SrAl2O4 (P63) | DFT-r2SCAN | hole mass (in the ab plane): 9.5 m_e | hole mass (along c): 2.4 m_e
Cu2TcI6 (R-3) | r2SCAN+rVV10 | hole mass (in the ab plane): 0.60 m_e | hole mass (along c): 12 m_e
CoBr2·2H2O (C2/m) | r2SCAN+U+rVV10 | hole mass (along c): 0.38 m_e | hole mass (normal to the bc plane): 31 m_e
Ba2MnS3F2 (Pnma) | DFT-r2SCAN | hole mass (along a): 3.5 m_e | hole mass (along c): 4.0 m_e
Pr(NO3)3·6H2O (P-1) | r2SCAN+rVV10 | hole mass (at 3° from [1−10]): 19 m_e
CuAlP2S6 (R3) | r2SCAN+rVV10 | hole mass (in the ab plane): 0.87 m_e | hole mass (along c): 42 m_e
Sr3Mn2O6 (I4/mmm) | r2SCAN+U | hole mass (in the ab plane): 6.7 m_e | hole mass (along c): 1.9 m_e
Hg2SeO2F2 (P2/c) | r2SCAN+rVV10 | hole mass (at 21° from [101]): 0.87 m_e | hole mass (at 11° from [10−1]): 3.5 m_e | hole mass (along b): 5.9 m_e
C4H12Co2N2O8P2 (P-1) | r2SCAN+U+rVV10 | hole mass (along a): 7.7 m_e
KZnInCl4 (P21/m) | r2SCAN+rVV10 | hole mass (along b): 1.0 m_e | hole mass (at 3° from the normal to the ab plane): 1.3 m_e | hole mass (at 3° from a): 5.0 m_e
LuGeTe3 (P-31m) | r2SCAN+rVV10 | hole mass (in the ab plane): 0.34 m_e | hole mass (along c): 2.2 m_e
YAcFe2O6 (Cm) | r2SCAN+U | hole mass (at 22° from the normal to the bc plane): 0.59 m_e | hole mass (at 22° from c): 0.93 m_e | hole mass (along b): 9.1 m_e